Calculations on the point defect Cr_Mn in Mn₂Pd₄SbSn (R3̄m, no. 166) (1 in 8) with DFT-PBEsol yield an electronic density of states near the Fermi level (within about 0.4 eV) of 0.486 states/eV per atom, a spin polarisation near the Fermi level of -9.34 %, a total spin magnetic moment of the cell of 32.76 μ_B and a maximum site-projected spin moment of 3.956 μ_B.
Calculations on the neutral point defect Bᵢ in CrTa₇ (R3̄m, no. 166) (32-atom cell) with r²SCAN+rVV10 yield an electronic density of states near the Fermi level (within about 0.4 eV) of 1.069 states/eV per atom.
With DFT-r2SCAN, we obtain for Au substituting for Cu in Y2Rh3Cu (R-3m) (25% Au) an electronic density of states near the Fermi level (within about 0.4 eV) of 0.701 states/eV per atom.
Calculations on COTi₄ (I4₁md, no. 109) with DFT-r2SCAN yield an electronic density of states near the Fermi level (within about 0.4 eV) of 0.479 states/eV per atom.